Simulation summary

Q: What does GGA-PBEsol give for Rb$_{2}$GeS$_{3}$ (#12)?
A: The computed largest energy gap near the Fermi level is 2.161 eV and the computed gap between the highest occupied and lowest unoccupied levels is 2.161 eV.